Computed values

[optB88-vdW] RbKAu2C4 (P-4m2): cell volume per atom = 25.6 Å³ per atom
[LC-ωPBE] Li₃LaSb₂ (P3̄m1): cell volume per atom = 22.6 Å³ per atom
[HSE06] RuCoAl (Cmcm): cell volume per atom = 13.2 Å³ per atom
[r2SCAN+D3(BJ)] gamma-InSe (R3m): cell volume per atom = 29.6 Å³ per atom